Relaxed structures from a DFT study of an ordered monolayer of the phosphonic acid C12H11O3P (R-PO(OH)2 → RPO3H* + ½ H2, R = biphenyl-4-yl) on bare Au(111)

They can include metastable forms, forms that only their symmetry keeps from distorting, and reference structures, such as a clean host or a free molecule. Many lattices were held, and may come from another functional. Learned potentials proposed many of the starting structures, and made any amorphous part.

A slab (24 Au, 24 C, 20 H, 6 O and 2 P atoms), relaxed in rev-vdW-DF2 with the first 12 atoms held:
76
Lattice="-4.3491 7.5328 0 -4.3491 -2.5109 0 0 0 36" pbc="T T F"
Au -4.349 -0.837 1
Au -1.45 -0.837 1
Au -5.799 1.674 1
Au -2.899 1.674 1
Au -7.248 4.185 1
Au -4.349 4.185 1
Au -2.899 -1.674 3.367
Au -4.349 0.837 3.367
Au -1.45 0.837 3.367
Au -5.799 3.348 3.367
Au -2.899 3.348 3.367
Au -4.349 5.859 3.367
Au -5.798 0.006 5.745
Au -2.896 0.002 5.745
Au -7.251 2.534 5.783
Au -4.343 2.529 5.753
Au -8.682 5.022 5.753
Au -5.782 5.012 5.782
Au -4.348 -0.813 8.091
Au -5.764 1.708 8.101
Au -2.883 1.672 8.09
Au -5.757 6.718 8.1
Au -7.217 4.204 8.163
Au -4.322 4.21 8.166
O -4.031 4.091 10.389
O -7.172 4.514 10.38
O -4.4 -0.939 10.463
O -3.016 1.686 10.46
O -1.866 -0.68 10.639
O -5.875 1.242 10.64
H -2.141 0.299 10.662
H -5.164 0.516 10.664
P -3.125 -1.645 10.949
P -2.991 3.142 10.952
C -3.178 -1.768 12.741
C -3.115 3.145 12.745
H -0.97 1.031 12.893
H -3.925 1.141 12.886
H -6.678 2.648 12.923
H -5.388 5.44 12.905
C -4.386 -1.641 13.439
C -3.598 2.027 13.437
C -6.333 5.548 13.448
C -2.703 4.281 13.46
C -4.398 -1.71 14.832
C -3.654 2.037 14.831
C -6.352 5.496 14.84
C -2.747 4.277 14.853
H -0.997 0.907 15.368
H -4.027 1.155 15.361
H -6.755 2.647 15.404
H -5.416 5.346 15.385
C -7.556 5.638 15.549
C -3.217 3.155 15.556
C -3.229 3.141 17.045
C -7.566 5.62 17.038
H -2.399 0.084 17.224
H -5.439 0.341 17.22
H -5.37 3.423 17.218
H -4.042 6.135 17.199
C -8.032 4.501 17.744
C -2.764 -0.797 17.759
C -2.034 2.97 17.76
C -4.429 3.29 17.758
C -8.034 4.493 19.14
C -2.781 -0.798 19.154
C -2.038 2.942 19.155
C -4.432 3.276 19.154
H -2.429 0.084 19.694
H -5.444 0.292 19.689
H -5.377 3.401 19.687
H -4.045 6.118 19.669
C -7.587 5.612 19.848
C -3.237 3.099 19.855
H -3.238 3.083 20.948
H -7.594 5.609 20.941

A slab (24 Au, 24 C, 20 H, 6 O and 2 P atoms), relaxed in rev-vdW-DF2 with the first 12 atoms held:
76
Lattice="5.7987 5.0219 0 -2.8994 5.0219 0 0 0 36" pbc="T T F"
Au 0 1.674 1
Au -1.45 4.185 1
Au 1.45 4.185 1
Au 4.349 4.185 1
Au 0 6.696 1
Au 2.899 6.696 1
Au 0 3.348 3.367
Au 2.899 3.348 3.367
Au -1.45 5.859 3.367
Au 1.45 5.859 3.367
Au 4.349 5.859 3.367
Au 2.899 8.37 3.367
Au 1.444 2.541 5.725
Au 5.788 5.038 5.747
Au -0.002 5.056 5.728
Au 2.913 5.048 5.781
Au 4.323 7.54 5.761
Au 1.459 7.568 5.78
Au 0.008 1.735 8.094
Au -1.42 4.222 8.053
Au 1.466 4.229 8.097
Au -0.009 6.769 8.063
Au 4.36 4.252 8.188
Au 2.916 6.74 8.196
O -1.44 4.102 10.337
O 0.01 6.862 10.355
O 4.669 4.408 10.456
O 2.601 6.551 10.453
H 1.393 1.647 10.649
H 0.074 4.294 10.639
O 0.398 1.39 10.681
O 1.07 4.549 10.675
P -2.661 4.824 10.946
P 1.234 6.135 10.949
H -0.864 3.234 12.634
H 2.352 2.682 12.676
C -2.505 4.64 12.727
C 1.104 6.308 12.733
H 2.704 4.903 13.109
H 4.609 6.053 13.138
C -1.529 3.804 13.289
C 0.137 7.139 13.316
C 5.362 5.389 13.569
C 1.959 5.565 13.557
C -1.398 3.716 14.674
C 0.042 7.234 14.704
C 5.489 5.283 14.949
C 1.866 5.675 14.94
H 2.161 2.838 15.145
H -0.608 3.09 15.099
C -2.241 4.445 15.529
C 0.911 6.514 15.541
H 2.563 5.119 15.57
H 4.809 5.844 15.595
H 3.404 3.746 16.998
C -2.134 4.34 17
C 0.845 6.634 17.013
H 4.004 7.227 17.001
H 0.434 1.427 17.362
H 1.188 4.529 17.39
C 0.611 7.878 17.622
C 3.916 8.125 17.617
C -2.314 5.467 17.819
C 1.049 5.516 17.839
C 0.587 8.004 19.01
C 3.977 8.015 19.005
C -2.247 5.359 19.207
C 1.02 5.64 19.227
H 3.343 3.968 19.458
H 4.135 7.035 19.46
H 0.544 1.234 19.822
C -2.004 4.122 19.806
H 1.146 4.751 19.849
C 0.792 6.884 19.818
H -1.958 4.037 20.894
H 0.777 6.982 20.907

A slab (24 Au, 24 C, 20 H, 6 O and 2 P atoms), relaxed in rev-vdW-DF2 with the first 12 atoms held:
76
Lattice="-4.3491 7.5328 0 -4.3491 -2.5109 0 0 0 36" pbc="T T F"
Au -4.349 -0.837 1
Au -1.45 -0.837 1
Au -5.799 1.674 1
Au -2.899 1.674 1
Au -7.248 4.185 1
Au -4.349 4.185 1
Au -2.899 -1.674 3.367
Au -4.349 0.837 3.367
Au -1.45 0.837 3.367
Au -5.799 3.348 3.367
Au -2.899 3.348 3.367
Au -4.349 5.859 3.367
Au -7.236 2.496 5.732
Au -5.799 5.03 5.722
Au -2.916 -0.003 5.776
Au -0.014 0.02 5.759
Au -4.347 2.479 5.763
Au -1.451 2.5 5.816
Au -2.922 1.695 8.139
Au -7.234 4.169 8.089
Au -4.361 4.176 8.085
Au -5.772 6.632 8.071
Au -4.37 -0.869 8.183
Au -5.825 1.697 8.166
O -1.485 -0.717 10.305
O -4.039 -0.797 10.388
O -2.842 1.487 10.41
O -5.956 1.924 10.442
H -4.455 6.447 10.709
P -2.79 -0.013 10.813
H -3.724 2.828 10.799
O -7.785 3.706 10.801
O -4.052 3.789 10.933
P -2.863 4.805 11.187
C -2.671 -0.067 12.609
H -3.558 -2.034 12.747
H -4.775 1.863 12.682
H -1.711 1.865 12.78
C -6.858 2.363 12.944
C -3.141 -1.191 13.303
C -2.103 0.999 13.322
C -5.549 2.156 13.392
H -4.542 5.346 13.564
C -3.502 5.209 13.88
C -3.099 -1.213 14.695
C -2.048 0.958 14.716
C -5.225 2.353 14.73
H -4.188 2.202 15.023
C -3.169 5.39 15.221
H -7.835 5.451 15.231
H -1.621 1.807 15.257
C -2.575 -0.136 15.423
C -6.186 2.76 15.674
H -3.972 5.647 15.915
H -3.649 2.824 16.744
C -2.632 -0.156 16.909
H -4.788 -0.039 16.983
C -5.787 3.067 17.073
H -0.496 -0.219 17.181
C -4.434 3.044 17.469
C -3.869 -0.116 17.569
C -1.466 -0.22 17.682
H -3.449 5.91 17.815
C -6.737 3.39 18.06
C -4.057 3.29 18.787
C -3.936 -0.133 18.961
C -1.532 -0.271 19.074
H -3 3.242 19.058
C -6.359 3.658 19.374
H -4.909 -0.072 19.455
H -0.61 -0.331 19.656
C -2.769 -0.222 19.72
C -5.017 3.599 19.751
H -7.125 3.898 20.115
H -2.822 -0.244 20.811
H -4.721 3.796 20.784

A slab (28 Au, 24 C, 20 H, 6 O and 2 P atoms), relaxed in rev-vdW-DF2 with the first 14 atoms held:
80
Lattice="-2.8994 10.0437 0 -4.3491 -2.5109 0 0 0 36" pbc="T T F"
Au -4.349 -0.837 1
Au -1.45 -0.837 1
Au -2.899 1.674 1
Au -4.349 4.185 1
Au -1.45 4.185 1
Au -5.799 6.696 1
Au -2.899 6.696 1
Au -2.899 -1.674 3.367
Au -4.349 0.837 3.367
Au -1.45 0.837 3.367
Au -5.799 3.348 3.367
Au -2.899 3.348 3.367
Au -4.349 5.859 3.367
Au -2.899 8.37 3.367
Au -1.448 2.546 5.721
Au -4.351 2.564 5.724
Au -4.358 -2.472 5.772
Au -2.902 0.007 5.764
Au -5.794 5.053 5.787
Au -2.913 5.082 5.756
Au -4.327 7.586 5.793
Au -4.362 -0.734 8.12
Au -2.919 1.774 8.074
Au -1.434 4.269 8.095
Au -5.792 6.753 8.141
Au -1.464 -0.776 8.165
Au -4.339 4.245 8.17
Au -2.884 6.771 8.195
O -4.644 -0.675 10.302
O -1.477 -0.512 10.356
O -3.432 4.126 10.424
O -2.796 6.654 10.481
H -2.759 2.573 10.927
P -1.268 0.864 10.982
O -2.703 1.588 11.11
H -5.728 5.186 11.174
P -3.508 5.473 11.166
O -5.031 5.851 11.443
H -5.159 2.356 11.637
C -0.642 0.574 12.642
C -5.616 2.51 12.619
C -2.639 5.308 12.726
H -4.159 0.049 12.775
H -4.176 8.553 12.759
C -4.3 -0.904 13.288
C -3.65 9.367 13.267
H -3.767 2.186 13.617
C -4.825 2.415 13.755
C -3.198 5.496 13.995
H -4.263 5.73 14.095
C -3.729 -1.115 14.538
C -3.076 9.163 14.521
H -3.148 -0.31 14.993
C -5.367 2.586 15.044
H -3.187 8.186 14.998
C -2.395 5.391 15.132
H -2.622 2.309 15.175
C -6.714 7.677 15.175
C -3.117 2.271 16.147
H -2.867 5.55 16.104
H -5.802 5.3 16.195
C -4.517 2.426 16.251
C -6.004 7.446 16.456
C -5.58 6.158 16.835
H -3.1 -0.511 17.054
H -1.245 1.945 17.156
C -2.776 -1.523 17.304
C -2.323 2.074 17.275
C -5.077 2.386 17.542
H -1.806 4.998 17.677
C -4.841 5.96 18.003
H -4.52 4.949 18.267
C -2.9 2.04 18.548
C -4.929 8.324 18.465
C -4.281 2.199 18.673
C -4.503 7.042 18.818
H -1.775 -0.862 19.093
H -2.275 1.891 19.432
H -4.751 2.169 19.66
H -3.908 6.888 19.722

A slab (28 Au, 24 C, 20 H, 6 O and 2 P atoms), relaxed in rev-vdW-DF2 with the first 14 atoms held:
80
Lattice="-2.8994 10.0437 0 -4.3491 -2.5109 0 0 0 36" pbc="T T F"
Au -4.349 -0.837 1
Au -1.45 -0.837 1
Au -2.899 1.674 1
Au -4.349 4.185 1
Au -1.45 4.185 1
Au -5.799 6.696 1
Au -2.899 6.696 1
Au -2.899 -1.674 3.367
Au -4.349 0.837 3.367
Au -1.45 0.837 3.367
Au -5.799 3.348 3.367
Au -2.899 3.348 3.367
Au -4.349 5.859 3.367
Au -2.899 8.37 3.367
Au -1.45 2.54 5.721
Au -4.352 2.559 5.724
Au -2.905 0 5.763
Au -0.011 0.033 5.772
Au -5.796 5.047 5.786
Au -2.915 5.076 5.755
Au -4.33 7.58 5.792
Au -4.365 -0.747 8.122
Au -2.92 1.76 8.074
Au -1.435 4.256 8.094
Au -5.796 6.741 8.14
Au -1.467 -0.789 8.165
Au -4.342 4.231 8.167
Au -2.888 6.756 8.193
O -4.639 -0.693 10.305
O -1.47 -0.532 10.356
O -3.433 4.103 10.415
O -2.8 6.633 10.478
H -2.751 2.547 10.93
P -1.258 0.842 10.988
O -2.692 1.566 11.129
H -5.727 5.162 11.176
P -3.507 5.449 11.163
O -5.028 5.824 11.448
H -5.154 2.349 11.61
C -0.624 0.544 12.642
C -5.605 2.491 12.597
C -2.629 5.278 12.717
H -4.143 0.019 12.782
H -4.154 8.521 12.753
C -4.28 -0.937 13.29
C -3.628 9.333 13.262
H -3.746 2.173 13.577
C -4.805 2.392 13.726
C -3.18 5.449 13.991
H -4.246 5.673 14.101
C -3.703 -1.153 14.537
C -3.049 9.124 14.513
H -3.122 -0.35 14.994
C -5.339 2.546 15.02
H -3.158 8.144 14.985
H -2.595 2.262 15.117
C -2.369 5.338 15.121
C -6.686 7.636 15.17
C -3.078 2.227 16.096
H -2.836 5.482 16.098
C -4.475 2.383 16.217
H -5.779 5.254 16.191
C -5.974 7.401 16.449
C -5.552 6.113 16.828
H -3.066 -0.556 17.046
H -1.192 1.902 17.079
C -2.269 2.032 17.214
C -2.741 -1.568 17.295
C -5.018 2.343 17.516
H -1.745 4.956 17.665
C -4.808 5.914 17.993
H -4.489 4.903 18.257
C -2.828 2.001 18.494
C -4.889 8.279 18.452
C -4.207 2.158 18.637
C -4.463 6.997 18.805
H -1.731 -0.907 19.078
H -2.19 1.855 19.369
H -4.663 2.13 19.63
H -3.864 6.844 19.706

A slab (28 Au, 24 C, 20 H, 6 O and 2 P atoms), relaxed in rev-vdW-DF2 with the first 14 atoms held:
80
Lattice="-7.2484 2.5109 0 -5.7987 -5.0219 0 0 0 36" pbc="T T F"
Au -8.698 -3.348 1
Au -5.799 -3.348 1
Au -10.148 -0.837 1
Au -7.248 -0.837 1
Au -4.349 -0.837 1
Au -1.45 -0.837 1
Au -5.799 1.674 1
Au -7.248 -4.185 3.367
Au -11.598 -1.674 3.367
Au -8.698 -1.674 3.367
Au -5.799 -1.674 3.367
Au -2.899 -1.674 3.367
Au -7.248 0.837 3.367
Au -4.349 0.837 3.367
Au -4.325 -2.55 5.74
Au -7.246 -2.542 5.738
Au -8.703 -0.045 5.746
Au -2.889 -0.018 5.726
Au -7.238 2.468 5.747
Au -10.158 -2.539 5.804
Au -5.795 -0.01 5.756
Au -5.778 -3.4 8.041
Au -8.703 -3.459 8.11
Au -7.221 -0.876 8.095
Au -4.333 -0.899 8.111
Au -1.461 -0.907 8.122
Au -10.12 -0.874 8.183
Au -5.81 1.587 8.209
O -5.642 -3.288 10.302
O -8.803 -3.401 10.447
O -9.797 -0.969 10.449
O -6.087 1.827 10.472
H -6.595 -2.082 10.569
O -7.303 -1.337 10.584
H -1.991 0.441 10.846
P -5.594 -4.662 11.013
P -8.76 -1.949 10.96
O -1.273 -0.272 10.977
H -5.229 -2.134 12.42
C -5.226 -4.279 12.732
C -8.74 -1.998 12.755
H -8.686 0.159 12.913
H -2.99 0.864 12.917
C -5.132 -2.942 13.148
H -6.539 1.184 13.354
C -8.697 -3.211 13.456
C -8.625 -0.788 13.458
C -6.514 2.229 13.676
C -4.908 -2.638 14.488
C -8.515 -3.214 14.837
H -4.866 -1.59 14.798
C -8.433 -0.801 14.835
C -12.089 -2.48 15.014
C -4.764 -3.654 15.447
H -8.352 0.147 15.375
H -2.644 0.854 15.368
C -8.365 -2.012 15.549
H -6.127 1.735 15.735
H -3.232 -1.64 16.426
C -4.504 -3.333 16.865
C -8.146 -2.011 17.011
H -6.732 -0.375 16.974
C -3.682 -2.248 17.216
H -9.502 -3.653 17.401
H -5.722 -4.942 17.648
C -7.282 -1.077 17.607
C -8.804 -2.935 17.841
C -5.049 -4.117 17.897
C -3.391 -1.971 18.551
H -2.726 -1.139 18.799
C -7.088 -1.059 18.987
C -4.767 -3.834 19.232
C -8.613 -2.915 19.222
H -6.396 -0.336 19.426
C -3.929 -2.767 19.564
C -7.756 -1.976 19.8
H -9.151 -3.629 19.852
H -5.211 -4.448 20.02
H -3.696 -2.557 20.611
H -7.606 -1.963 20.882

A slab (28 Au, 24 C, 20 H, 6 O and 2 P atoms), relaxed in rev-vdW-DF2 with the first 14 atoms held:
80
Lattice="-2.8994 10.0437 0 -4.3491 -2.5109 0 0 0 36" pbc="T T F"
Au -4.349 -0.837 1
Au -1.45 -0.837 1
Au -2.899 1.674 1
Au -4.349 4.185 1
Au -1.45 4.185 1
Au -5.799 6.696 1
Au -2.899 6.696 1
Au -2.899 -1.674 3.367
Au -4.349 0.837 3.367
Au -1.45 0.837 3.367
Au -5.799 3.348 3.367
Au -2.899 3.348 3.367
Au -4.349 5.859 3.367
Au -2.899 8.37 3.367
Au -4.363 -2.455 5.738
Au -5.776 5.048 5.737
Au -4.336 7.583 5.713
Au -2.904 0.035 5.772
Au -4.364 2.557 5.789
Au -1.436 2.572 5.782
Au -2.906 5.025 5.791
Au -2.914 6.814 8.028
Au -2.883 1.733 8.137
Au -5.777 6.779 8.076
Au -4.301 -0.785 8.163
Au -1.431 -0.748 8.161
Au -1.423 4.217 8.186
Au -4.322 4.273 8.211
O -2.827 6.71 10.349
O -4.626 -0.883 10.374
O -1.52 4.534 10.401
O -4.611 4.302 10.504
H -3.006 7.677 10.625
O -3.707 9.134 10.723
P -5.817 3.46 10.901
P -0.142 0.385 11.245
H -5.178 8.269 11.274
O -5.858 7.578 11.531
H -2.878 1.015 11.887
H -2.508 3.954 12.697
C -1.816 6.002 12.663
C -0.924 0.767 12.815
C -2.305 1.026 12.822
H -5.583 5.564 12.925
C -2.445 4.895 13.25
C -6.096 4.704 13.367
H -3.489 -1.883 14.031
C -4.567 -1.7 14.022
C -2.963 1.289 14.018
H -4.039 1.471 13.976
C -3.067 5.026 14.491
C -2.374 7.335 14.604
H -3.613 4.171 14.896
H -6.667 5.777 15.136
C -0.884 1.08 15.215
C -2.274 1.307 15.25
C -3.1 6.264 15.162
H -4.97 1.754 15.652
H -4.229 8.586 16.028
H -4.643 -1.417 16.132
C -3.955 6.458 16.356
C -2.988 1.53 16.533
C -4.382 1.739 16.572
C -4.482 7.729 16.657
H -3.959 4.375 16.969
C -4.342 5.378 17.171
C -5.36 7.91 17.727
H -1.224 1.374 17.795
C -2.303 1.528 17.765
C -5.054 1.932 17.779
H -1.784 4.611 17.771
H -2.848 -1.134 17.939
C -5.229 5.556 18.232
C -5.745 6.823 18.516
H -5.524 4.694 18.835
C -2.974 1.719 18.972
C -4.356 1.921 18.988
H -6.448 6.959 19.341
H -2.408 1.713 19.907
H -4.884 2.07 19.932

A slab (16 Au, 12 C, 10 H, 3 O and 1 P atoms), relaxed in rev-vdW-DF2 with the first 8 atoms held:
42
Lattice="-2.8994 5.0219 0 -4.3491 -2.5109 0 0 0 36" pbc="T T F"
Au -4.349 -0.837 1
Au -1.45 -0.837 1
Au -5.799 1.674 1
Au -2.899 1.674 1
Au -2.899 -1.674 3.367
Au -4.349 0.837 3.367
Au -1.45 0.837 3.367
Au -2.899 3.348 3.367
Au -0.008 0.008 5.735
Au -4.356 2.5 5.737
Au -2.92 0.008 5.758
Au -1.465 2.486 5.782
Au -4.386 -0.862 8.129
Au -1.467 -0.837 8.091
Au -5.825 1.682 8.111
Au -2.949 1.705 8.165
O -3.797 -0.88 10.291
O -3.094 1.638 10.462
P -3.824 0.429 11.089
H -1.679 2.662 11.138
O -5.341 0.83 11.402
H -1.107 -0.271 11.573
C -1.588 -0.147 12.548
C -2.959 0.156 12.636
H -6.991 2.103 13.601
C -0.818 -0.238 13.702
C -3.552 0.311 13.894
H -4.622 0.52 13.965
C -1.393 -0.036 14.972
C -2.776 0.207 15.047
H -6.342 1.076 15.464
H -3.253 0.308 16.024
C -0.542 0.003 16.182
C -6.598 1.774 16.265
H -1.777 1.46 17.205
C -0.868 0.855 17.253
H -4.819 1.335 17.4
C -5.745 1.912 17.36
C -4.368 -1.524 18.351
C -6.07 2.78 18.405
H -4.633 -0.838 19.159
H -5.39 2.902 19.251

A slab (16 Au, 12 C, 10 H, 3 O and 1 P atoms), relaxed in rev-vdW-DF2 with the first 8 atoms held:
42
Lattice="5.7987 0 0 2.8994 5.0219 0 0 0 36" pbc="T T F"
Au 2.899 1.674 1
Au 5.799 1.674 1
Au 4.349 4.185 1
Au 7.248 4.185 1
Au 1.45 0.837 3.367
Au 4.349 0.837 3.367
Au 2.899 3.348 3.367
Au 5.799 3.348 3.367
Au 4.325 2.484 5.734
Au 2.895 5.011 5.717
Au 5.79 5.015 5.736
Au 7.242 2.505 5.759
Au 5.764 1.641 8.103
Au 4.331 4.134 8.089
Au 7.217 4.124 8.093
Au 2.854 1.639 8.161
O 7.766 4.838 10.179
O 2.865 1.506 10.471
P 3.773 0.436 11.057
H 6.152 3.396 11.62
O 5.7 4.265 11.563
H 3.452 4.839 12.173
C 4.631 1.096 12.498
C 5.903 0.588 12.804
H 3.113 2.542 13.039
C 4.093 2.126 13.284
C 0.823 1.11 13.875
H 1.826 0.729 14.078
C 4.822 2.648 14.352
C 6.106 2.16 14.653
H 4.386 3.445 14.962
H 6.49 4.799 15.167
C 6.922 2.755 15.735
C 7.008 4.15 15.878
H 1.794 0.856 16.528
C 1.854 1.944 16.62
C 7.796 4.716 16.88
H 4.967 0.781 16.959
C 2.634 2.511 17.628
C 2.71 3.9 17.761
H 3.183 1.862 18.315
H 3.328 4.344 18.545

A slab (16 Au, 12 C, 10 H, 3 O and 1 P atoms), relaxed in rev-vdW-DF2 with the first 8 atoms held:
42
Lattice="-2.8994 5.0219 0 -4.3491 -2.5109 0 0 0 36" pbc="T T F"
Au -4.349 -0.837 1
Au -1.45 -0.837 1
Au -5.799 1.674 1
Au -2.899 1.674 1
Au -2.899 -1.674 3.367
Au -4.349 0.837 3.367
Au -1.45 0.837 3.367
Au -2.899 3.348 3.367
Au -4.339 -2.505 5.737
Au -2.894 0.012 5.736
Au -4.346 2.507 5.761
Au -1.468 2.524 5.777
Au -4.322 -0.81 8.104
Au -1.429 -0.798 8.101
Au -5.793 1.715 8.13
Au -2.848 1.681 8.148
O -3.188 1.374 10.382
O -5.728 2.018 10.461
O -3.969 3.789 10.788
H -2.986 4.016 10.804
P -4.3 2.22 10.991
H -2.547 0.717 12.777
C -4.333 1.932 12.764
H -6.145 3.089 13.052
C -3.344 1.156 13.384
C -5.361 2.497 13.534
C -3.384 0.955 14.764
C -5.384 2.302 14.911
H -2.603 0.36 15.247
C -4.397 1.531 15.547
H -6.196 2.729 15.505
H -4.312 -0.813 16.925
C -4.431 1.342 17.016
H -4.571 3.457 17.446
C -4.368 0.059 17.582
C -4.537 2.45 17.871
C -4.416 -0.114 18.965
C -4.567 2.279 19.255
H -4.385 -1.123 19.384
C -4.512 0.997 19.807
H -4.63 3.155 19.906
H -4.544 0.864 20.89
